DFT results

Q: What does r2SCAN meta-GGA give for amorphous 66.7SiO2·22.7Al2O3·10.7P2O5 (remark: a learned potential made the glass)?
A: The static dielectric constant ε0 is 4.779.

Task: estimate the r2SCAN meta-GGA result for amorphous Ge50Ga16S34 (remark: a learned potential made the glass).
Answer: static dielectric constant ε0 16.827

Q: What does r2SCAN meta-GGA give for amorphous 87ZnO·13Ga2O3 (remark: a learned potential made the glass)?
A: The static dielectric constant ε0 is 11.613.

Task: estimate the r2SCAN meta-GGA result for amorphous Si56H44 (1.968 g/cm3) (remark: a learned potential made the glass).
Answer: static dielectric constant ε0 9.968

Q: What does r2SCAN meta-GGA give for amorphous Hf79Sr21 oxide (remark: a learned potential made the glass)?
A: The static dielectric constant ε0 is 17.841.

Task: estimate the r2SCAN meta-GGA result for amorphous La29Hf26Al24Zr21 oxynitride with 6% N (remark: a learned potential made the glass).
Answer: static dielectric constant ε0 19.127

Q: What does r2SCAN meta-GGA give for amorphous 63.9Al2O3·36.1HfO2 (remark: a learned potential made the glass)?
A: The static dielectric constant ε0 is 11.118.

Q: What does r2SCAN meta-GGA give for amorphous 38.9Al2O3·34.7CaO·26.4GeO2 (remark: a learned potential made the glass)?
A: The static dielectric constant ε0 is 9.063.

Q: What does r2SCAN meta-GGA give for amorphous Si6B60H34 (1.976 g/cm3) (remark: a learned potential made the glass)?
A: The static dielectric constant ε0 is 9.579.

Q: What does r2SCAN meta-GGA give for amorphous Si73O9H18 (2.255 g/cm3) (remark: a learned potential made the glass)?
A: The static dielectric constant ε0 is 13.371.

Q: What does r2SCAN meta-GGA give for amorphous Hf40Ta30Zr30 oxide (remark: a learned potential made the glass)?
A: The static dielectric constant ε0 is 20.840.

Task: estimate the r2SCAN meta-GGA result for amorphous 37.3TiO2·32.1GeO2·26.9HfO2·3.6La2O3 (remark: a learned potential made the glass).
Answer: static dielectric constant ε0 16.873